DFT results

tetragonal titanium iridium oxide Ti5IrO12 (I41md); r2SCAN+U; ρ 5.46 g/cm³; energy above the lowest-energy combination of other phases 45 meV/atom
trigonal InCaS2Cl (P3m1), sodium at the calcium position; r2SCAN+rVV10, against HSE06's band edges (remark: relaxed again to a c axis 7% shorter than its try's); depth of the impurity acceptor level above the top of the valence band 1.10 eV; deepest defect energy level (above the VBM or below the CBM, whichever is closer) 1.10 eV
tetragonal Hf5NaGe5Sb5 (P4/nmm); r2SCAN+rVV10; formation energy from the elements -0.53 eV atom⁻¹
monoclinic Hg3TeS2 (Cc); r2SCAN+rVV10; ρ 7.75 g/cm³; energy above the lowest-energy combination of other phases 43 meV/atom; cohesive energy 1.99 eV atom⁻¹
monoclinic Zn2TeS (Cm); derived from a search for surface states (r2SCAN) (remark: may differ on a face or cut of like energy); fraction of the bulk semilocal band gap retained at the surface 100 %
monoclinic GaCa3LiAs2S2 (P2/m); HSE06; calculated smallest direct band-gap energy E_g,dir 1.39 eV; calculated electronic band gap E_g with SOC included 1.26 eV
tetragonal Ta4SbSe (P4mm); r2SCAN; formation energy from the elements -0.33 eV atom⁻¹
tetragonal strontium zinc tin nitride Sr2ZnSnN2 (110) surface (P4mm); r2SCAN (remark: on (110), with the saddle 0.29 eV below the gas); r2SCAN activation energy for NH3 dissociation from the gas phase 0.00 eV
monoclinic Al2GaZn4Li3Si10S10 (C2/m); r2SCAN+rVV10; formation energy from the elements -0.77 eV atom⁻¹
trigonal barium silver sulfide Ba6AgS5 (P-3m1); r2SCAN+rVV10; ρ 4.51 g/cm³; energy above the lowest-energy combination of other phases 54 meV/atom; cohesive energy 4.69 eV atom⁻¹; total DOS at the Fermi energy 0.41 per eV per atom
tetragonal Mn-Co-Pt-Sn compound MnCoPtSn (P4/nmm); r2SCAN; formation energy from the elements -0.36 eV atom⁻¹
CoBeSi (Pnma); r2SCAN; net magnetic moment μ 0.00 μ_B/atom
orthorhombic Ga2MgSiN4 (120) surface (Pmn21); r2SCAN; surface energy per unit area 1.94 J m-2
rhombohedral RaB2O4 (R-3c); r2SCAN+rVV10; net magnetic moment μ 0.00 μ_B/atom
rhombohedral Na2Hf8C5N18 (R-3m); HSE06; calculated smallest direct band-gap energy E_g,dir 3.76 eV; calculated electronic band gap E_g with SOC included 3.56 eV
rhombohedral lithium calcium copper oxide LiCa3CuO6 (R-3c); HSE06; calculated bandgap energy 1.72 eV
zinc-blende BeO; HSE06; calculated bandgap energy 8.67 eV; vs experiment: BeO (P63mc): band gap 10.4 eV
monoclinic GeAsS3F (C2/m); r2SCAN+rVV10; calculated smallest direct band-gap energy E_g,dir 2.49 eV; calculated electronic band gap E_g with SOC included 2.39 eV
orthorhombic Al2Si34C35O (Fmm2); r2SCAN; net magnetic moment μ 0.00 μ_B/atom
tetragonal ScCuBaRaO3Te (001) surface (P4/nmm); HSE06, as a correction to r2SCAN+rVV10; ionization potential from the HSE06 hybrid functional 2.09 eV; HSE06 electron affinity of the most stable surface -0.05 eV
tetragonal copper aluminum tin sulfide CuAlSnS4 (100) surface (I-4); r2SCAN; ionization potential 5.97 eV
triclinic Ba6V12O37 (P1); r2SCAN; K_0 54 GPa
triclinic VSbO4 (P-1); r2SCAN+D4; formation energy from the elements -2.09 eV atom⁻¹
SrCaS2 (R-3m); HSE06; calculated smallest direct band-gap energy E_g,dir 4.11 eV; calculated electronic band gap E_g with SOC included 3.38 eV